Computed values

HSE06 gives perovskite SnCaO3 a calculated energy gap of 4.2 eV. Experimentally, SnCaO3 (Pnma) has a band gap of 4.4 eV (orthorhombic perovskite).

r2SCAN+rVV10 gives TeO2 (P212121) a ρ of 6.08 g/cm3, a decomposition energy (negative if stable) of -65 meV/atom and an E_coh of 3.85 eV/atom. Experimentally, TeO2 (P41212) has a cohesive energy of 241.8 kcal/mol. Experimentally, TeO2 (phase not stated) has a density of 5.91 g/cm³ (one of two forms listed, form not named).